Calculated properties

crystal, symmetry, system, method, remark, result
TiN(100) (clean surface), -, "dicarbonyl(methylcyclopentadienyl)(nitrosyl)molybdenum adsorbed on a full inhibitor layer of acetylacetone (enol) (bound by Hacac → C5H7O2* + ½ H2; 3.4 per nm²), less one molecule per cell,, 1.78 nm² surface unit cell", transition-state theory on r2SCAN+rVV10, not checked against measurements; it binds more strongly between the inhibitors; with estimated vibrations, log10 of the rate constant of molecular desorption in s⁻¹ (150 °C) 12.2
gas-phase reaction SiH3(OEt) → SiH3 + OEt, -, -, a collision-limit estimate on ωB97M(2)//PBE0-D3(BJ), not checked against measurements, log10 of an upper bound on the high-pressure rate constant in s⁻¹ (200 °C) -32.0; log10 of an upper bound on the high-pressure rate constant in s⁻¹ (300 °C) -23.1; log10 of an upper bound on the high-pressure rate constant in s⁻¹ (400 °C) -16.8
gas-phase dissociative electron attachment e⁻ + TaCl4(NHtBu) → TaCl3(NHtBu) + Cl⁻, -, -, r2SCAN-D4//ωB97X-D3(BJ), not checked against measurements, thermochemical threshold energy at 0 K 0.30 eV
single gas-phase pair of neutral O and Tl atoms, -, "b = 0 trajectory on the lowest electronic state found, as a function of relative translational energy", scalar-relativistic Hartree-Fock, not checked against measurements, distance of closest approach (at 1000 eV) 0.503 Å; distance of closest approach (at 3000 eV) 0.3385 Å
"a-InGaZnO4 (low density, 5.53 g/cc)", -, "Zn atom (bonded to 3 O at 1.88 to 2.00 Å), defect-free, melt-quenched sample 5", r²SCAN, such values missed their lab check; a learned potential made the glass, quadrupole coupling C_Q of ⁶⁷Zn 48.2 MHz; field-gradient asymmetry η 0.67
bilayer H-MoTe2 at 0° twist with one layer sliding from the AbA BcB to the AbA CaC configuration, -, "-1% equibiaxial strain, bottom-up stacking notation, uppercase anions", r2SCAN+rVV10, not checked against measurements, peak interlayer shear stress 410 MPa; 2D elastic constant C11 of one layer 98.0 N/m; 2D elastic constant C12 of one layer 21.5 N/m
bare tungsten(110), -, "reaction HfCl4 → HfCl3* + Cl* at a full inhibitor layer of ethanethiol (bound by EtSH → C2H5S* + ½ H2; 6.1 per nm²), less one molecule per cell,, 1.48 nm² slab cell, gas phase at 10 Pa", transition-state theory on r2SCAN+rVV10, "not checked against measurements; from a constrained structure, not a true saddle; the product can fall back, so it assumes a further step that takes 1 s; the top may be a constrained point on the way into the layer; with estimated vibrations", "log10 of the net rate per site in s⁻¹, ignoring competing reactions (150 °C) 1.1; log10 of the net rate per site in s⁻¹, ignoring competing reactions (250 °C) 0.6; log10 of the net rate per site in s⁻¹, ignoring competing reactions (350 °C) -1.3"
α-Al2O3, R-3c, "copper at the aluminum position (CuAl), charge state -1, total spin 1/2, approximate point group C1", r2SCAN on HSE06 geometries, -, net spin on all the Al atoms 0.00 electrons; net spin on all the Cu atoms 0.71 electrons; net spin on all the O atoms 0.29 electrons
flake-C10 adsorbed on Rh(211), -, flake-C10: two fused rings of six bare carbon atoms, rev-vdW-DF2, -, shortest bond from adsorbate C to surface Rh 1.95 Å; longest C-C bond length within the adsorbate 1.47 Å
amorphous In-Ga-Zn oxide (In:Ga:Zn = 1:1:4), -, "O atom (bonded to 2 In and 2 Zn; 3.57 Å from the defect) at interstitial H (charge +1; as a hydroxyl; nearest metals Zn at 2.5 Å, Zn at 2.5 Å, In at 2.6 Å, Zn at 2.7 Å and In at 2.7 Å)", r²SCAN, such values missed their lab check; a learned potential made the glass; includes a lasting rearrangement of the glass, quadrupole coupling C_Q of ¹⁷O -2.29 MHz; field-gradient asymmetry η 0.89
single gas-phase pair of neutral Ag and In atoms, -, "μ < 0 if In is δ−, lowest-energy electronic solution found", scalar-relativistic r2SCAN, -, dipole moment (1.4 Å apart) 0.59 D; dipole moment (1.5 Å apart) 0.46 D; dipole moment (1.6 Å apart) 0.63 D; dipole moment (1.8 Å apart) 0.43 D; dipole moment (2 Å apart) 0.39 D; dipole moment (2.2 Å apart) 0.50 D
Li-B co-doped wurtzite ZnO with 16.7% Li and 16.7% B on the cation sites, -, "stress-free, Zn32Li8B8O48 SQS supercell, one configuration", r2SCAN+rVV10, -, effective coordination number of Zn 3.8; mean bond length of Zn 1.955 Å; effective coordination number of Li 3.5; mean bond length of Li 1.911 Å; effective coordination number of B 3.1; mean bond length of B 1.407 Å
transition state (TS) of NH3(g) + Si(CH3)(OSiH3)3(g) → CH4(g) + Si(NH2)(OSiH3)3(g), -, singlet path; second reactant: a molecular model of a methyl; surface modeled: a low-k organosilicate, ωB97X-D3(BJ), -, magnitude of the imaginary frequency 1310 cm-1; H-Si distance (additional bond between the two reactants) 1.98 Å; H-Si Mayer bond order (additional bond between the two reactants) 0.14; total Hirshfeld charge on the first reactant's atoms 0.24 e
R-type InSe bilayer shifted halfway from AbbA BccB to AbbA CaaC stacking, -, "2 GPa pressure applied perpendicular to the layers, first letter is the lowest site, anion sites in capitals", HSE06-D3(BJ) on r2SCAN+rVV10 geometries, "not checked against measurements; sensitive to the layer spacing, which this method didn't relax", energy (enthalpy) relative to AbbA BccB stacking 52.23 meV per unit cell
"hydroxylated monoclinic HfO2(-111), with 2.3 terminal OH and 2.3 bridging OH per nm²", -, "surface O atom (bonded to 2 Hf, and to C of the adsorbate; 0.5 Å below the adsorbate-free surface's top heavy atom) beside intact adsorbed hexafluoroacetylacetone (enol), coverage 0.76 per nm²", r2SCAN on r2SCAN+rVV10 geometries, "at best metastable, as a reacted form is lower; a bond of the surface opens", "Bader charge of O (ground state) -1.26 e; Bader charge of O (with the core hole, counting its charge) -0.74 e"
gas-phase reaction InH2(vinyl) → InH + C2H4, -, -, ωB97M-V//PBE0-D3(BJ), not checked against measurements, reaction enthalpy at 298 K -8.8 kJ/mol; Gibbs energy of reaction at 298 K and 1 bar -43 kJ/mol; Gibbs energy of reaction at 500 K and 1 bar -67 kJ/mol; Gibbs energy of reaction at 700 K and 1 bar -88 kJ/mol
planar-constrained hexagonal h-Al0.67Sc0.33N with 25% of the cations replaced by Ga, -, "stress-free, Al20Sc16Ga12N48 SQS supercell, one configuration", r2SCAN+rVV10, -, effective coordination number of Al 4.4; mean bond length of Al 1.972 Å; effective coordination number of Ga 4.4; mean bond length of Ga 2.011 Å; effective coordination number of Sc 4.8; mean bond length of Sc 2.116 Å
Al3Y, P6_3/mmc, Al_Y-V_Y pair, GGA-PBEsol, the same calculation in r2SCAN missed its lab check on diffusion in compounds, "migration barrier (in the basal plane) 3.05 eV; activation energy of diffusion, formation plus migration (in the basal plane, stoichiometric crystal at 300 °C) 6.42 eV; migration barrier (along c) 2.90 eV; activation energy of diffusion, formation plus migration (along c, stoichiometric crystal at 300 °C) 6.27 eV"
splitting of surface-bound (CH3)2NNH2 into surface-bound CH3N(CH2)NH2 and H on the ruthenium (0001) surface already carrying 1.9 ethylcyclopentadienyl ligands per square nanometer, -, 1.59 nm² surface supercell, r2SCAN+rVV10//rev-vdW-DF2, the same calculation in rev-vdW-DF2 missed its lab check on clean surfaces' barriers; any barrier to entering the layer is left out, energy of the transition state relative to the gas-phase reactant -0.59 eV
a free-standing (111) film of 5 cation layers cut from polar orthorhombic (Pca21) Hf0.5Zr0.5O2, -, "polar axis c, Hf and Zr in alternate planes, at +3% biaxial strain, bare", r2SCAN+rVV10, not checked against measurements; includes the effect of the field from its faces' net charge, "excess energy per surface area (mean of both faces, relative to the equally strained crystal) 1.669 J/m²; energy relative to the bulk monoclinic (P21/c) phase without strain 601.9 meV per cation"
"CH3CHCH3* on Si-terminated TiSi2(021) (C49 phase, cell with a < c < b)", -, -, RPBE//rev-vdW-DF2, the same calculation in rev-vdW-DF2 missed its lab check, formation energy (against CH4(g) and H2(g)) 2.18 eV
elementary step CH2N* → CH2* + N* over Mo/N-terminated β-Mo2N(001), -, -, harmonic transition-state theory on RPBE//rev-vdW-DF2, -, "log10 of the forward rate constant in s⁻¹ (200 °C) 0.7; log10 of the forward rate constant in s⁻¹ (300 °C) 2.9; log10 of the forward rate constant in s⁻¹ (400 °C) 4.5; log10 of the backward rate constant in s⁻¹ (300 °C, per site at unit coverages) -0.7"
O vacancy holding two H in amorphous In-Ga-Zn oxide (In:Ga:Zn = 2:1:3), -, "averaged over sites, EF = CBM, ½O2 and ½H2 references", DD-PBE0, a learned potential made the glass; not checked against measurements, formation energy (charge +2) 2.96 eV; formation energy (charge 0) 3.74 eV
amorphous ternary oxide containing indium and zinc in a mole ratio of 1 to 3, -, "O atom (bonded to 1 In and 3 Zn at 1.89 to 2.21 Å), defect-free, melt-quenched sample 2", r2SCAN with semicore states, such values missed their lab check; a learned potential made the glass, quadrupole coupling C_Q of ¹⁷O 3.38 MHz
gaseous InF2I, -, -, ωB97M-V//r2SCAN+rVV10, only r2SCAN+rVV10 has a lab check's verdict, "dimerisation energy (per dimer, negative if bound) -2.09 eV"
gaseous bis(trimethylsilyl)tellurium (Te(SiMe3)2), -, "Te atom (bonded to 2 Si), isolated molecule", r2SCAN ΔSCF on r2SCAN+rVV10 geometries, "its lab check passed, but lacked some of these elements; its calibration, in a metal, may not carry over", "core-level Te 3d5/2 binding energy (from the vacuum level, calibrated to one measured line) 578.44 eV"
aqueous-phase ligand substitution [Cd(H2O)7]²⁺ + C3H3N2⁻ → [Cd(C3H4N2)(OH)(H2O)4]⁺ + 2 H2O, -, "ligand, in any protonation state: imidazole", ωB97M-V/C-PCM//B3LYP-D4 with no outer waters, the same calculation in ωB97M-V/SMD missed its lab check, log10 of the binding constant at 25 °C 14.7
densified a-SiO2, -, "reaction Si-O + H2O → Si-OH + H-O of one molecule with one Si-O bond, transition state for attack on a representative 1.63 Å Si–O bond, attacked Si coordinated by 4 O, leaving O by 2 Si at 131° to that bond", r2SCAN+rVV10, the glass is a bond-switching model; the attacked bond doesn't fully break, Bader charge of the attacked Si 3.26 e; Bader charge of the leaving O -1.53 e; Bader charge of the molecule's O -1.38 e; Bader charge of the transferred H 0.65 e
"cleavage of hydrogen from surface-bound SiH3F, with SiH2F and H both staying adsorbed, on tetragonal WSi2(112) terminated by silicon", -, -, harmonic transition-state theory on rev-vdW-DF2, this method missed its lab check on barriers, "log10 of the forward rate constant in s⁻¹ (200 °C) 9.3; log10 of the forward rate constant in s⁻¹ (300 °C) 9.6; log10 of the forward rate constant in s⁻¹ (400 °C) 9.9; log10 of the backward rate constant in s⁻¹ (300 °C, per site at unit coverages) 0.8; log10 of the reaction probability per collision from the gas (300 °C) -2.9"
single gas-phase pair of neutral Rb and Ta atoms, -, energetically lowest electronic state obtained, scalar-relativistic r2SCAN, -, energy of the next electron configuration found above the lowest (1 Å apart) 0.36 eV; energy of the next electron configuration found above the lowest (1.2 Å apart) 0.27 eV; energy of the next electron configuration found above the lowest (1.3 Å apart) 0.12 eV; energy of the next electron configuration found above the lowest (1.4 Å apart) 0.70 eV; energy of the next electron configuration found above the lowest (1.5 Å apart) 0.94 eV; energy of the next electron configuration found above the lowest (1.6 Å apart) 0.96 eV
interstitial H in amorphous In-Ga-Zn-O with an In:Ga:Zn atomic ratio of 3:2:1, -, sample-averaged value, HSE06 (relaxed in HSE06) + transition-state theory with r2SCAN prefactors, "a learned potential made the glass; the activation energy is too high, to judge by measurements", "activation energy of the defect's diffusivity (charge +1, 100 to 400 °C) 1.18 eV"
cubic O3Sc2, Ia-3, "molybdenum at the scandium position (MoSc), substitutional 8a site bonded to 6 O, mean bond length at the site 2.12 Å, atoms exchanged with the pure elemental phases", HSE, a hybrid suits this metal reservoir poorly; not checked against measurements, formation energy with Fermi level in mid gap 4.95 eV; most stable charge with Fermi level in mid gap 1 e; formation energy with Fermi level at valence band top (charge +3) -2.27 eV; formation energy with Fermi level at valence band top (charge +2) -0.45 eV; formation energy with Fermi level at valence band top (charge +1) 2.09 eV; formation energy with Fermi level at valence band top (charge 0) 5.30 eV